Calculated properties

- RbVS2O8 [P-3]: r2SCAN+U formation energy from the elements -2.0 eV per atom
- In4Ag2Ca [Pnma]: r²SCAN formation energy from the elements -0.3 eV per atom
- NiGdGeSi [Cmcm]: r²SCAN formation energy from the elements -0.8 eV per atom
- Ru3NbGe2 [P4/mmm]: r²SCAN formation energy from the elements -0.3 eV per atom
- LuBiB2O6 [R-3]: r²SCAN formation energy from the elements -2.6 eV per atom
- CrMn2Ge [F-43m]: r²SCAN formation energy from the elements -0.1 eV per atom
- Cs2KMn2Cl7 [I4/mmm]: r2SCAN+U+rVV10 formation energy from the elements -2.0 eV per atom
- Au4CaSr [Immm]: r²SCAN formation energy from the elements -0.8 eV per atom